Simulation summary

MgSn [P-6m2] (using the InSn cell parameters) was studied in DFT (PBEsol) (remark: doubtful), where its mean Fermi velocity equals 12.29 10⁵ m/s.
AgSb2 [P-3m1] was studied in DFT (PBEsol) (remark: doubtful), where its mean Fermi velocity equals 8.913 10⁵ m/s.
BaLa [P-6m2] was studied in HSE06 hybrid DFT (remark: doubtful), where its mean Fermi velocity equals 2.319 10⁵ m/s.
Within DFT (PBEsol), Sr2AgMg [P4/mmm] (using the Sr2AgZn cell parameters) (remark: doubtful) is found to have a mean Fermi velocity of 4.271 10⁵ m/s.
AlGeS2 [R-3m] (using the AlSnS2 cell parameters) was studied in AM05, where its mean Fermi velocity equals 4.640 10⁵ m/s.